{"formula": "ZrGa2Al3", "sg": "C2/c", "xc": "PBEsol", "remark": "without LO-TO splitting", "top zone-centre optical mode [1/cm]": 348}
{"formula": "titanium tantalum carbide (Ti3Ta2C4)", "sg": "C2/m", "xc": "SevenNet-l3i5 (machine-learned potential)", "remark": "without LO-TO splitting", "top zone-centre optical mode [1/cm]": 688}
{"formula": "Pt3Ni7", "sg": "Pmm2", "xc": "PBEsol", "remark": "without LO-TO splitting", "top zone-centre optical mode [1/cm]": 273}
{"formula": "SrIrCuZn intermetallic", "sg": "R3m", "xc": "PBEsol", "remark": "without LO-TO splitting", "top zone-centre optical mode [1/cm]": 245}
{"formula": "MgIn2", "sg": "C2/c", "xc": "SevenNet-l3i5 (machine-learned potential)", "remark": "doubtful; without LO-TO splitting", "top zone-centre optical mode [1/cm]": 138}
{"formula": "RuRh2Pt intermetallic", "sg": "I4/mmm", "xc": "PET-OMat-S (machine-learned potential)", "remark": "without LO-TO splitting", "top zone-centre optical mode [1/cm]": 200}
{"formula": "Ca2LaCu4Ga2 intermetallic", "sg": "C2/m", "xc": "PET-OMat-S (machine-learned potential)", "remark": "without LO-TO splitting", "top zone-centre optical mode [1/cm]": 217}
{"formula": "Mn2AuN", "sg": "R-3m", "xc": "PET-OMat-S (machine-learned potential)", "remark": "without LO-TO splitting", "top zone-centre optical mode [1/cm]": 476}
{"formula": "strontium iron rhodium arsenide (SrFeRhAs2)", "sg": "I-4m2", "xc": "PET-OMat-S (machine-learned potential)", "remark": "without LO-TO splitting", "top zone-centre optical mode [1/cm]": 266}
{"formula": "RhAu8", "sg": "I4/mmm", "xc": "PBEsol", "remark": "without LO-TO splitting", "top zone-centre optical mode [1/cm]": 160}
{"formula": "Sc5Co4Sn intermetallic", "sg": "P4/mmm", "xc": "r2SCAN", "remark": "doubtful: it relaxed to a cell whose proportions differ from the given one's by over 8%; without LO-TO splitting", "top zone-centre optical mode [1/cm]": 302}
{"formula": "potassium vanadium bromide (K2VBr6)", "sg": "Fm-3m", "xc": "PET-OMat-S (machine-learned potential)", "remark": "without LO-TO splitting", "top zone-centre optical mode [1/cm]": 230}
{"formula": "IrCu3Al6 intermetallic", "sg": "P3m1", "xc": "PET-OMAD-S (machine-learned potential)", "remark": "without LO-TO splitting", "top zone-centre optical mode [1/cm]": 376}
{"formula": "chromium cobalt boride (Cr2CoB2)", "sg": "P4/mbm", "xc": "PBEsol", "remark": "without LO-TO splitting", "top zone-centre optical mode [1/cm]": 793}
{"formula": "TiMn2Ga5 intermetallic", "sg": "I4/mmm", "xc": "r2SCAN", "remark": "without LO-TO splitting", "top zone-centre optical mode [1/cm]": 263}
{"formula": "NiAuSn4", "sg": "P21/c", "xc": "PBEsol", "remark": "without LO-TO splitting", "top zone-centre optical mode [1/cm]": 259}
{"formula": "FeCo6Pd intermetallic", "sg": "P3m1", "xc": "PET-OMat-S (machine-learned potential)", "remark": "without LO-TO splitting", "top zone-centre optical mode [1/cm]": 274}
{"formula": "MgZr3", "sg": "Pmmn", "xc": "LDA", "remark": "without LO-TO splitting", "top zone-centre optical mode [1/cm]": 273}
{"formula": "CaAu2AgAl2 intermetallic", "sg": "P-3m1", "xc": "PBEsol", "remark": "without LO-TO splitting", "top zone-centre optical mode [1/cm]": 276}
{"formula": "ScZrCu4Ga2 intermetallic", "sg": "P-6m2", "xc": "PET-MAD-S 1.6 (machine-learned potential)", "remark": "without LO-TO splitting", "top zone-centre optical mode [1/cm]": 241}
{"formula": "magnesium gold phosphide (MgAuP)", "sg": "P3m1", "xc": "PBEsol", "remark": "without LO-TO splitting", "top zone-centre optical mode [1/cm]": 342}
{"formula": "tin selenide (SnSe5)", "sg": "C2/m", "xc": "MACE-MPA-0+D3(BJ) (machine-learned potential)", "remark": "without LO-TO splitting", "top zone-centre optical mode [1/cm]": 243}
{"formula": "MgCuZn2Se4", "sg": "I-42m", "xc": "PBEsol", "remark": "without LO-TO splitting", "top zone-centre optical mode [1/cm]": 278}
{"formula": "Fe2Ir3", "sg": "R-3m", "xc": "PET-OMat-S (machine-learned potential)", "remark": "without LO-TO splitting", "top zone-centre optical mode [1/cm]": 270}
{"formula": "mercury zinc sulfide (Hg2ZnS3)", "sg": "Cmc2_1", "xc": "SevenNet-l3i5 (machine-learned potential)", "remark": "without LO-TO splitting", "top zone-centre optical mode [1/cm]": 282}
{"formula": "La3Ag3In intermetallic", "sg": "P-1", "xc": "SevenNet-0 (machine-learned potential)", "remark": "without LO-TO splitting", "top zone-centre optical mode [1/cm]": 129}
{"formula": "zirconium aluminum silicide (ZrAl2Si)", "sg": "I4/mmm", "xc": "PET-OMat-S (machine-learned potential)", "remark": "without LO-TO splitting", "top zone-centre optical mode [1/cm]": 318}
{"formula": "Ta2MoCo9 intermetallic", "sg": "P-3m1", "xc": "PBEsol", "remark": "without LO-TO splitting", "top zone-centre optical mode [1/cm]": 294}
{"formula": "mercury phosphide (HgP2)", "sg": "P6_3/mmc", "xc": "MACE-MPA-0 (machine-learned potential)", "remark": "without LO-TO splitting", "top zone-centre optical mode [1/cm]": 389}
{"formula": "Co2AgAl intermetallic", "sg": "P3m1", "xc": "PET-OMat-S (machine-learned potential)", "remark": "without LO-TO splitting", "top zone-centre optical mode [1/cm]": 312}
{"formula": "SrCaAuZn", "sg": "Amm2", "xc": "PBEsol", "remark": "without LO-TO splitting", "top zone-centre optical mode [1/cm]": 167}
{"formula": "F6 Ge1 Li1 Rb1", "sg": "P312", "xc": "PBEsol", "remark": "without LO-TO splitting", "top zone-centre optical mode [1/cm]": 585}